First-principles data

[rev-vdW-DF2] one Pd atom filling a monovacancy 2.2 Å beneath the Ti(0001) surface (remark: this method missed its lab check on pure metals; magnetic, but relaxed without spin): substitution energy (Pd taken from solid Pd, Ti returned to solid Ti) = -0.65 eV, segregation energy (from the like site 4.5 Å deep, negative if this site is favored) = 0.35 eV